formula; space group; system; functional; electronic density of states near the Fermi level (within about 0.4 eV) [states/eV per atom]
Hf2NbS3Te3; P3m1; Ta substituting for Nb, 1 in 4; HSE12s; 0.327
Y12Ni6Sn; #204; point defect Pt(Ni), 1/12 substitution; r2SCAN meta-GGA; 0.792
TaNb5C3; #146; neutral point defect V(Nb) (site 3 of 3), supercell size: 36 atoms; HSE06 hybrid DFT; 0.365
L10 AuCu; -; -; DFT-LDA; 0.288